LDA (CP2K, on a learned potential's structure) run on Ru grain boundary on (10-11) with its loosely packed Ru atom replaced by O finished: specific resistance = 1.040 fΩ m²
LDA (CP2K, unrelaxed, basis: double-ζ polarised, transmission mesh ang: 130) run on (11-24) grain-boundary interface in ruthenium finished: specific resistance = 0.777 fΩ m²
r²SCAN (CP2K, on a learned potential's structure, mesh ang: 28, transmission mesh ang: 130) run on second configuration of the Cu Σ5(100) twist GB finished: specific resistance = 0.186 fΩ m²
LDA (SIESTA, unrelaxed, basis: single-ζ polarised, mesh ang: 24, reach ang: 9, transmission mesh ang: 90) run on Ru (10-14) grain boundary with C at interstitial site 1 finished: specific resistance = 0.674 fΩ m²
r²SCAN (our DFT code, on a learned potential's structure, lead ang: 30, mesh ang: 28, transmission mesh ang: 130) run on Σ17(334) boundary in molybdenum missing its tightly packed atom finished: specific resistance = 0.699 fΩ m²